DFT results

crystal  space group  system  functional  result
Nb3Co  Pm-3n  -  r2SCAN meta-GGA  electron-phonon mass enhancement parameter λ 0.365; mean free path le of conduction electrons at 300 K 5.408 nm
Sc4PdNi2Cu  R-3m  +4.5% shear strain between [0001] and [1-100]  rev-vdW-DF2  average DOS within approximately ±0.2 eV of the Fermi level 0.700 states/eV per atom
Ag3Cu  I4/mmm  -  DFT-LDA  formation energy 0.1 eV atom⁻¹
Al2H5F  C2  -  DD-PBE0  calculated E_gap 5.0 eV